At the r²SCAN level, one He atom captured by the Ni monovacancy in cubic intermetallic Ni3Al in Pm-3m, cubic (He next to 4 Al and 8 Ni, including the vacancy's formation, He taken from He gas, removed Ni referred to the pure element) (remark: not checked against measurements; run without spin, though r2SCAN would give the crystal moments) shows a solution energy (without zero-point energy) of 3.75 eV and a solution energy (with zero-point energy) of 3.83 eV. At the optB86b-vdW on r2SCAN geometries level, Pd on Ti's site in TiC in Fm-3m (rich limits set by the pure elements or spontaneous vacancies, ignoring other compounds) (remark: not checked against measurements) shows a solution energy (Ti-rich, Pd from bulk Pd) of 3.91 eV and a solution energy (C-rich, Pd from bulk Pd) of 3.05 eV. At the PBEsol on r2SCAN geometries level, an Ti atom inserted into amorphous HfAl2O5 (charge +2, Fermi level at mid-gap, mean over cells' lowest sites) (remark: not checked against measurements; a learned potential made the glass; the glass settled further in some cells; this method may prefer other sites) shows a solution energy (against bulk Ti) of -1.01 eV and a solution energy (against a free Ti atom) of -6.83 eV. According to PBEsol on r2SCAN geometries, Hf on Ir's site in IrSi in Pnma (rich limits set by the pure elements or spontaneous vacancies, ignoring other compounds) (remark: not checked against measurements) has a solution energy (Ir-rich, Hf from bulk Hf) of 0.35 eV and a solution energy (Si-rich, Hf from bulk Hf) of -1.10 eV. According to r²SCAN, one F atom captured by the Nb monovacancy in cubic NbC (niobium carbide) in Fm-3m, cubic (F next to 5 Nb and 7 C, host C displaced off the lattice sites, including the vacancy's formation, F taken from HF with release of H2, removed Nb referred to the pure element) (remark: not checked against measurements; the defect's cell may have distorted, which slightly raises its energy) has a solution energy (without zero-point energy) of 5.08 eV and a solution energy (with zero-point energy) of 5.01 eV. At the r2SCAN+rVV10 level, one H2 molecule in Ta3N5 glass (at one cell's lowest site, centred 2.44 Å from the nearest atom of the undisturbed glass, closest contact H to N 2.24 Å) (remark: not checked against measurements; a learned potential made the glass; for the intact gas, which may also react with the glass) shows a solution energy (from the free gas, negative if bound) of -0.13 eV and a zero-point correction to the solution energy of 0.12 eV. At the PBE0-D3(BJ) on r2SCAN+rVV10 geometries level, one CO2 molecule in amorphous GeS2 (at one cell's lowest site, centred 1.25 Å from the nearest atom of the undisturbed glass, closest contact O to S 3.12 Å) (remark: not checked against measurements; a learned potential made the glass; a structure isn't fully relaxed) shows a solution energy (from the free gas, negative if bound) of -0.29 eV. At the r2SCAN+rVV10 on rescaled r2SCAN geometries level, one He atom captured by the Al monovacancy in cubic intermetallic IrAl in Pm-3m, cubic (He next to 8 Ir and 6 Al, including the vacancy's formation, He taken from He gas, removed Al referred to the pure element) (remark: not checked against measurements; the real crystal is probably full of vacancies, unlike this ideal one) shows a solution energy (without zero-point energy) of 3.09 eV and a solution energy (with zero-point energy from r2SCAN) of 3.19 eV.